DFT results

1. orthorhombic perovskite PrInO3, Fe incorporated on the In sublattice (Fe_In): HSE06 (remark: 4f levels left out) (+2/+1) defect level above the top of the valence band 0.34 eV, (+2/+1) defect level below the bottom of the conduction band 3.87 eV, (+1/0) defect level above the top of the valence band 0.66 eV, (+1/0) defect level below the bottom of the conduction band 3.55 eV, (0/-1) defect level above the top of the valence band 2.96 eV, (0/-1) defect level below the bottom of the conduction band 1.25 eV